{"formula": "trigonal Si4CGe3", "sg": "P3m1, No. 156", "xc": "PBEsol", "DOS near EF (about ±0.2 eV) [states/eV per atom]": 0.145, "VRH shear modulus G [GPa]": 50.89, "Young's modulus E in the Hill approximation [GPa]": 128.5, "stiffness matrix element C11 [GPa]": 145.5, "stiffness matrix element C12 [GPa]": 65.70, "stiffness matrix element C13 [GPa]": 41.27}
{"formula": "trigonal Hf2TiSe3Te3", "sg": "P3m1, No. 156", "xc": "r2SCAN+D3(BJ)", "E_form [eV per atom]": -1.22}
{"formula": "tetragonal Fe4Ir3Ni", "sg": "I4/mmm, No. 139", "xc": "vdW-DF-cx", "remark": "not the ground state", "DOS near EF (about ±0.2 eV) [states/eV per atom]": 1.161, "spin polarization near the Fermi level [%]": 21.97, "maximum atom-resolved spin moment [Bohr magnetons]": 2.116}
{"formula": "monoclinic Ni8Sb2P", "sg": "C2/m, No. 12", "xc": "r²SCAN", "average of the 9 shortest interatomic distances from the Sb site [Å]": 2.592}
{"formula": "FrK2AgAu2As2", "sg": "C2/m", "xc": "HSE06", "average volume per atom [Å³/atom]": 30.2}
{"formula": "orthorhombic NiVO4", "sg": "Imma, No. 74", "case": "(001) biaxial strain, ε = -1.2%", "xc": "GAM", "net magnetization [μB per atom]": 0.17}
{"formula": "trigonal NbWCo10", "sg": "P312, No. 149", "xc": "PBEsol", "DOS near EF (about ±0.4 eV) [states/eV per atom]": 1.339, "spin polarization near the Fermi level [%]": -27.48, "maximum atom-resolved spin moment [Bohr magnetons]": 1.048}
{"formula": "trigonal Mn2Co3Zn", "sg": "P-3m1, No. 164", "xc": "BLYP", "DOS near EF (about ±0.4 eV) [states/eV per atom]": 1.163, "spin polarization near the Fermi level [%]": 37.89, "maximum atom-resolved spin moment [Bohr magnetons]": 2.803}